Simulation summary

[rev-vdW-DF2] *CHC(CH)N → *CHCCH + *N on the Co/Si-terminated CoSi₂(110) facet (remark: the surface itself rearranges): dTS(C-N), breaking bond = 2.13 Å, absolute value of the transition-state imaginary frequency, frozen slab = 278 1/cm, q_ads(TS), net Bader charge = -3.73 e, E_ZPE(TS) − E_ZPE(IS) = -0.06 eV